Task: estimate the rev-vdW-DF2 result for the Rh_Ta defect 1.2 Å beneath the Si-terminated (10-12) surface of TaSi₂ (remark: this method missed its lab check on pure metals).
Answer: substitutional energy of Rh at the Ta site (μ_Rh and μ_Ta from the pure solids) -0.12 eV and energy of segregation from the corresponding site 4.2 Å deep to this site (negative if favorable) -1.03 eV